Calculations on MnFeO(BO3) (Pnma) with r2SCAN+U yield an effective density of states at the valence band edge at 300 K of 4.7e+19 per cm³, a splitting between the top valence band and the next same-spin band of 0.00 eV and an E_VBM − E_VBM(opposite spin) of 1.62 eV.
Calculations on GdO₁₉Ta₇ (P6̄c2) with r2SCAN meta-GGA yield an effective density of states at the valence band edge at 300 K of 8.4e+20 per cm³, a splitting between the top valence band and the next same-spin band of 0.00 eV and an E_VBM − E_VBM(opposite spin) of 0.00 eV.